DFT results

| compound | symmetry | theory | remark | alloy formation enthalpy from the I4̄3d parent compounds Si₃N₄ and Ge₃N₄ [meV atom⁻¹] |
|---|---|---|---|---|
| SiGe2N4 | I-42d | AM05 | doubtful: it includes the strain energy of another functional's geometry | -4.837 |